Computed values

Q: What does PBE give for Tl3BrI2 (P4/mmm) (remark: doubtful)?
A: The conduction-band effective mass is 0.32 m₀.

Q: What does PBE give for Sc4AlGaN6 (C2) (remark: doubtful)?
A: The conduction-band effective mass is 0.36 m₀.

Task: estimate the PBEsol result for Sc2TeO6 (R-3).
Answer: conduction-band effective mass 0.82 m₀

Q: What does mBJ give for ordered Mg0.4Zn0.6O (R3m) (-3% [0001] uniaxial strain)?
A: The conduction-band effective mass is 0.38 m₀.

Q: What does GLLB-SC give for trigonal Se (P3121) (+1% uniaxial strain along [11-20])?
A: The conduction-band effective mass is 0.23 m₀.

Q: What does PBEsol give for In5ScN6 (P31m) (on the lattice of In5AlN6)?
A: The conduction-band effective mass is 0.14 m₀.

Q: What does AM05 give for Na2LiFeF6 (P-3m1) (remark: doubtful)?
A: The conduction-band effective mass is 6.83 m₀.

Task: estimate the r²SCAN result for LiInSe2 (P-4m2).
Answer: conduction-band effective mass 0.19 m₀

Task: estimate the WC result for HfZrO4 (P-4m2) (-1.6% uniaxial strain along [110]).
Answer: conduction-band effective mass 0.87 m₀

Q: What does SCAN give for CaCN2 (R-3m) (+1.2% [11-20] uniaxial strain)?
A: The conduction-band effective mass is 0.59 m₀.

Task: estimate the PBEsol result for ScIn2BN4 (P3m1).
Answer: conduction-band effective mass 0.13 m₀

Task: estimate the GLLB-SC result for Cs2ZrF6 (P-3m1).
Answer: conduction-band effective mass 3.09 m₀

Task: estimate the PBE+D4 result for Al2Se3 (R3) (under biaxial strain of +2.25% in the (0001) plane, other dimensions fixed).
Answer: conduction-band effective mass 0.18 m₀

Task: estimate the PBE result for a sheet of InTe.
Answer: conduction-band effective mass 0.14 m₀

Q: What does PBEsol give for InAsO4 (P3_121)?
A: The conduction-band effective mass is 0.37 m₀.

Task: estimate the LDA result for SbBN2 (R3) (lattice parameters set to AlBN2 values).
Answer: conduction-band effective mass 0.72 m₀